Calculated properties

With Boltzmann equation in the hybrid HSE06, we obtain for PrAsTe in Pnma (remark: k-mesh untested) a ratio of largest to smallest principal lattice thermal conductivity at room temperature from the phonon Boltzmann equation at the HSE06 level of 2.01, a smallest principal value of the HSE06 BTE lattice thermal conductivity tensor at room temperature of 3.56 W m-1 K-1 and an orientation-averaged phonon thermal conductivity at room temperature calculated with the HSE06 hybrid functional of 5.09 W m-1 K-1.